DFT results

r2SCAN+rVV10 predicts that 6.25 cat.% Y-doped monoclinic (P21/c) ZrO2 with charge-compensating vacancies on 1.56% of the oxygen sites and the dopants filling consecutive cation planes perpendicular to the c axis of the polar phase (variable-cell relaxation to zero stress, Zr30Y2O63 supercell) (remark: not checked against measurements) has an isotropic aggregate bulk modulus, (KV + KR)/2 of 180 GPa and a Hill-averaged shear modulus of 87 GPa.
transition-state theory on r2SCAN+rVV10 predicts that the reaction OH* + MeSH → SMe* + H2O (MeSH = methanethiol) on OH-terminated amorphous HfO2 (6.7 OH nm⁻²) (at a gas pressure of 10 Pa, in a 1.19 nm² simulation cell) (remark: not checked against measurements; one patch of a glass that a learned potential made; the product isn't quite the equation's; with estimated vibrations) has an Ea for desorption of the gaseous product (Arrhenius, 250 °C) of 0.54 eV, a log10 A (s⁻¹) for desorption of the gaseous product at 250 °C of 17.0 and a log10[k_des(product) (s⁻¹)] at 250 °C of 11.8.
ωB97X-D3(BJ) gives gaseous GaCl2(NSi2H6)⁻ (doublet, anion of: dichloro(disilylamido)gallium) a zero-point energy correction of 1.613 eV.
rev-vdW-DF2 gives SiH2I2 on Mo(111) (remark: some starts fell apart, so it may be short-lived) a vibrational zero-point energy change accompanying adsorption of -0.06 eV, a sum of net atomic Bader charges over the adsorbate of -0.24 e, a work function shift on adsorption at 1 adsorbate per 1.2 nm² of -0.43 eV and a maximum harmonic vibrational wavenumber of the adsorbate of 2062 cm^-1.
hybrid DFT (HSE06) gives Cr_La in hexagonal La2O3 (P-3m1) (most stable geometry for each charge state) (remark: the supercell may bias an open shell's anisotropy; not checked against measurements) a thermodynamic transition level ε(+1/0) relative to the valence band maximum at a hydrostatic volumetric strain of -1.5% of 2.827 eV, a thermodynamic transition level ε(+1/0) relative to the valence band maximum at a hydrostatic volumetric strain of +1.5% of 2.890 eV, an ε(+1/0) − E_VBM at -2% biaxial (001) strain of 2.890 eV, a Fermi level above EV at which the stable charge state changes between +1 and 0, for the lowest-energy defect orientation at -1% strain under uniaxial stress along [100] of 2.798 eV and a Fermi level above EV at which the stable charge state changes between +1 and 0, for the lowest-energy defect orientation at +1% strain under uniaxial stress along [100] of 2.811 eV.
transition-state theory on r2SCAN+rVV10 gives the reaction Si-CH3 + H2O → Si-OH + CH4 of one molecule with one Si-CH3 bond in porous low-k organosilicate glass (SiCOH) with two methyl groups per three Si atoms (simulated as Si27C18O45H54) (scission of a representative 1.84 Å bond, with 3 O and 1 C around the attacked silicon and 3 H and 1 Si around the leaving carbon, whose other bonds lie 110°, 111° and 111° from it) (remark: not checked against measurements; the glass is a bond-switching model; may be several orders of magnitude too high; no tunnelling or back reaction) a log₁₀ k (k in s⁻¹, from the reactant complex, 25 °C) of -25.4 and a lg r at 25 °C (reaction frequency r per bond in s⁻¹, gas uptake equilibrated at 1 bar) of -25.5.
ωB97M-V/SMD//B3LYP-D4 with 12 explicit outer waters gives the aqueous equilibrium [WO3(OH)]⁻ + C2H5NO2 ⇌ [WO2(C2H4NO2)(OH)2]⁻ (ligand, in any protonation state: glycinate) (remark: not checked against measurements, and ωB97M-V/SMD's mean absolute error on binding constants is 1.8 log units) a base-10 logarithm of the equilibrium constant at 25 °C of 4.4 and a standard Gibbs free energy of reaction at 25 °C of -25.2 kJ/mol.
DFT (r2SCAN) predicts that an extra N atom in amorphous WN (in one cell, at the most stable site, with nearby atoms W 1.99, W 1.99, W 2.07, W 2.23 Å away) (remark: a learned potential made the glass) has a vibrational frequency ν_min of N (lowest of 3 modes, fixed host) of 394 cm^-1, a second-highest of the three vibrational frequencies of N in the frozen host of 594 cm^-1 and a highest of the three local vibrational mode (LVM) frequencies of N in the frozen host of 715 cm^-1.